DFT results

* Bi4S3Se3 (C2/m, no. 12), 2D slab, 1-layer slab: PBE+D3(BJ) ionization potential (IP) 6.1 eV
* gallium monotelluride, 2D slab: PBE ionization potential (IP) 5.3 eV
* InScYN3(010) surface (Imm2, no. 44), t_film = 7.1 Å: HSE06 ionization potential (IP) 4.4 eV
* θ-aluminium oxide(100) surface (C2/m, no. 12), t_film = 17.2 Å: PBE ionization potential (IP) 6.8 eV
* Hf2ZrSe6 (P-31m), sheet, 2 layers: PBE+D3(BJ) ionization potential (IP) 5.5 eV
* Cd2ZnS2Se (P3m1), (11-20) surface, 8.3 Å film: PBE0@PBE ionization potential (IP) 6.9 eV
* chalcopyrite CuAlSe2 (I-42d), (110) surface, 3.9 Å film: PBE ionization potential (IP) 5.5 eV
* SnPtS2Se2 (C2/m), sheet, 2 layers: r2SCAN+rVV10 ionization potential (IP) 5.6 eV